1. hexagonal ScB<sub>2</sub> (10-11) on a rhombohedral RbDyO<sub>2</sub> (0001) substrate: r²SCAN+rVV10 (remark: this method failed a lab check: work of separation) work of separation 0.32 J/m²
2. cubic PbS (110) on an orthorhombic AlInN<sub>2</sub> (100) [wurtzite (11-20)] substrate: r²SCAN+rVV10 work of separation 1.10 J/m², shortest distance across 2.26 Å, interface dipole -0.92 eV